{"compound": "B1 Si1 W1", "space_group": "P63mc", "method": "r²SCAN", "ρ [g/cm^3]": 10.23, "energy above the convex hull of competing phases [meV atom⁻¹]": 263, "atomization energy per atom [eV per atom]": 6.35, "DOS(EF) [per eV per atom]": 0.27}
{"compound": "CeScCdH7", "space_group": "P1", "method": "r2SCAN+rVV10", "remark": "the magnetic order is undecided", "net spin moment [μB per atom]": 0.09}